Simulation summary

| formula | space group | case | method | remark | m_h* (harmonic average over directions) [m_0] |
|---|---|---|---|---|---|
| Be2YN2Cl | P-6m2 | -1.6% biaxial strain in the (0001) plane | LDA | doubtful | 1.030 |
| LaTiNO2 | I212121 | - | SCAN | doubtful | 0.933 |